Within r2SCAN, averaged at 300 K, over all directions, the lithium terbium sulfide LiTbS2 (R-3m, no. 166) is found to have a mean hole mass of 0.91 mₑ.